amorphous InZnO_x (In/Zn = 2/1), O atom (bonded to 3 In and 1 Zn; 3.46 Å from the defect) at interstitial H (charge -1; as H on metal; nearest metals Zn at 1.8 Å, In at 1.9 Å, Zn at 2.3 Å, Zn at 2.9 Å and In at 3.5 Å) | HSE06 on r2SCAN geometries (remark: such values missed their lab check; a learned potential made the glass; usually not the lowest form at this charge) | quadrupole coupling C_Q of ¹⁷O: 1.75 MHz